Simulation summary

compound & symmetry & experiment & method & result \\
\hline
Cl$_6$TaTl & P312, #149 & - & PBE & crystallographic density D$_x$ 2.95 g/cm³; ΔE vs. competing phases 6 meV/atom; cohesive energy (E$_{coh}$) 3.69 eV/atom \\
Hf2SbS5Br & P1 & - & PBE & crystallographic density D$_x$ 3.77 g/cm³; ΔE vs. competing phases 24 meV/atom; cohesive energy (E$_{coh}$) 4.75 eV/atom \\
Br$_9$Mo$_2$Na$_3$ & P$\bar{6}$2m, #189 & - & r2SCAN+rVV10 & crystallographic density D$_x$ 4.19 g/cm³; ΔE vs. competing phases 63 meV/atom; cohesive energy (E$_{coh}$) 3.20 eV/atom \\
CrF$_4$Sr & I4/mcm, #140 & CrF4Sr (I-4c2): density = 4.07 g/cm³ (X-ray density, X-ray diffraction) & PBE & crystallographic density D$_x$ 3.91 g/cm³; ΔE vs. competing phases 52 meV/atom; cohesive energy (E$_{coh}$) 4.83 eV/atom \\
MoSi2-type Hf2Cu & I4/mmm & - & r2SCAN & crystallographic density D$_x$ 12.56 g/cm³; ΔE vs. competing phases -51 meV/atom; cohesive energy (E$_{coh}$) 5.69 eV/atom; Fermi-level density of states 0.47 per eV per atom \\
MgPbRh & Pnma, #62 & - & r2SCAN & crystallographic density D$_x$ 9.68 g/cm³; cohesive energy (E$_{coh}$) 3.59 eV/atom; Fermi-level density of states 0.38 per eV per atom \\
F$_6$SnZr & Cmme, #67 & F6SnZr (phase not stated): density = 4.21 g/cm³ (298 K) & r2SCAN+rVV10 & crystallographic density D$_x$ 4.88 g/cm³; ΔE vs. competing phases 7 meV/atom; cohesive energy (E$_{coh}$) 5.31 eV/atom \\
V6PdSi & Pm-3 & - & r2SCAN & crystallographic density D$_x$ 6.89 g/cm³; cohesive energy (E$_{coh}$) 4.90 eV/atom; Fermi-level density of states 1.22 per eV per atom \\
Ag$_2$RbS$_4$V & P2, #3 & - & r2SCAN+rVV10 & crystallographic density D$_x$ 3.67 g/cm³; ΔE vs. competing phases 20 meV/atom; cohesive energy (E$_{coh}$) 3.83 eV/atom \\
disilver telluride & Im$\bar{3}$m, #229 & Ag2Te (P21/c): density = 8.32 g/cm³, cohesive energy = 2.82 eV per atom (heats of formation) & PBE & crystallographic density D$_x$ 2.07 g/cm³; ΔE vs. competing phases 157 meV/atom; cohesive energy (E$_{coh}$) 2.39 eV/atom \\
Cl$_5$CrTl$_3$ & C2/c, #15 & - & r2SCAN+U+rVV10 & crystallographic density D$_x$ 5.78 g/cm³; ΔE vs. competing phases 32 meV/atom \\
RbPaSe3 & I4/mcm & - & r2SCAN+rVV10 & crystallographic density D$_x$ 5.73 g/cm³; ΔE vs. competing phases -22 meV/atom; cohesive energy (E$_{coh}$) 4.75 eV/atom \\
Cu$_3$S$_2$ & F$\bar{4}$3m, #216 & - & r2SCAN & crystallographic density D$_x$ 5.34 g/cm³; ΔE vs. competing phases 18 meV/atom; cohesive energy (E$_{coh}$) 3.77 eV/atom; Fermi-level density of states 0.70 per eV per atom \\
spinel cobalt rhodium oxide & - & - & r2SCAN+U & crystallographic density D$_x$ 7.04 g/cm³; ΔE vs. competing phases -48 meV/atom \\
HfTi2N3Br3 & Pmmn & - & r2SCAN+D3 & crystallographic density D$_x$ 5.35 g/cm³; ΔE vs. competing phases 29 meV/atom \\
ErAgSn & P63mc & - & PBE & crystallographic density D$_x$ 9.22 g/cm³; ΔE vs. competing phases -81 meV/atom; Fermi-level density of states 0.15 per eV per atom \\